First-principles data

We ran RPBE on r²SCAN geometries on the recoil ejection of H from the surface of hydroxylated monoclinic HfO$_{2}$ (-111) with terminal and bridging OH densities of 2.3 and 2.3 nm⁻² (outermost H atom with 1 H-O bond to the surface, recoil along the outward surface normal, 1.31 nm² cell, 0 K) (remark: not checked against measurements) and found that its energy required to fully detach neutral H without re-optimisation of any atomic positions is 4.86 eV.